Computed values

Compound	Method	Remark	Reaction energy for dissociation at 0 K [eV]
AsH⁻ formation by gas-phase elimination of atomic I from AsHI⁻	ωB97M-V//ωB97X-D3(BJ)	not checked against measurements	2.66